Q: What does DFT-r2SCAN give for monoclinic Ge1 P7 (P2₁/c, #14)?
A: The r²SCAN bandgap excluding SOC is 0.77 eV.

Task: estimate the r²SCAN+U result for triclinic Cu1 F6 Mn1 (P1̄, #2).
Answer: 3d-projected electron count per Cu site in the occupied bands 9.0, Cu 3d-band center vs. VBM (occupied states) -3.00 eV, 3d-projected electron count per Mn site in the occupied bands 4.6, Mn 3d-band center vs. VBM (occupied states) -4.24 eV, 2p-projected electron count per F site in the occupied bands 5.6 and F 2p-band center vs. VBM (occupied states) -2.98 eV